Simulation summary

Formula & Symmetry & Theory & Mean bond length between the Al site and its 4 nearest neighbours [angstrom] \\
\hline
monoclinic YScAl$_4$N$_6$ & Cm & r2SCAN & 1.893 \\
monoclinic Al$_6$TeSe$_2$S$_3$ & Cm & PBE+D3(BJ) & 2.457 \\
monoclinic MgAl$_2$S$_2$Se$_2$ & C2 & PBEsol & 2.332 \\
monoclinic Al$_4$SeS$_3$ & Pm & PBEsol & 2.401 \\